CaFe$_{2}$As$_{2}$ (No. 139)
functional: r²SCAN+rVV10
V/N: 18.3 Å3/atom

Tl$_{5}$In$_{3}$Se$_{8}$ (No. 111)
functional: HSE06 hybrid DFT
computed E$_{g}$: 0.94 eV

Fe$_{5}$O$_{8}$ (No. 166)
functional: r2SCAN meta-GGA
density: 4.85 g/cm³
energy above the convex hull of competing phases: 76 meV/atom
E$_{coh}$ per atom: 5.09 eV atom⁻¹
Fermi-level density of states: 0.08 per eV per atom

Ca$_{2}$Tb$_{3}$Si$_{3}$ (No. 193), without spin polarization
functional: r2SCAN meta-GGA
V/N: 25.6 Å3/atom

Ti2NiSi6 (C222), no spin
functional: GGA-PBE
E$_{form}$: -0.35 eV atom⁻¹

LiNiWCl$_{6}$ (No. 17)
functional: r²SCAN+U+rVV10
density: 3.83 g/cm³

LiNiFeF6 (P42nm)
functional: r2SCAN meta-GGA
magnetic moment: 0.33 Bohr magnetons per atom

Mn$_{9}$O$_{10}$ (No. 3)
functional: r²SCAN+U
largest local moment: 4.01 μB
energy advantage of parallel spin alignment over the best alternative arrangement: -92 meV per magnetic atom

hexagonal Ag1 La3 S7 Sn1 (P63)
functional: r²SCANh
V/N: 23.9 Å3/atom

Ag2MnTeO6 (P-31c)
functional: r2SCAN meta-GGA
largest local moment: 2.49 μB
saturation magnetization: 0.00 T
energy advantage of parallel spin alignment over the best alternative arrangement: -2 meV per magnetic atom

Co4NiRh (P-6)
functional: r2SCAN meta-GGA
E$_{form}$: 0.00 eV atom⁻¹

GeBr$_{3}$ (No. 12)
functional: HSE06+D3
computed smallest valence-to-conduction band separation at the same k-point: 3.83 eV
density: 3.79 g/cm³
energy above the convex hull of competing phases: 3 meV/atom

MgCd2WO6 (R3)
functional: an optimally tuned hybrid (PBE-based)
optimally tuned α$_{SR}$: 24.0 %
mean-square spread of the Wannier orbital chosen for optimal tuning: 1.08 Å²

KSb2 (C2/m)
functional: r2SCAN meta-GGA
V/N: 36.2 Å3/atom

Mg$_{2}$Be$_{3}$F$_{10}$ (No. 25)
functional: GGA-PBE
magnetic moment: 0.00 Bohr magnetons per atom

LiTiCl$_{4}$ (No. 119)
functional: r²SCAN+rVV10
density: 2.53 g/cm³
energy above the convex hull of competing phases: 69 meV/atom
E$_{coh}$ per atom: 3.93 eV atom⁻¹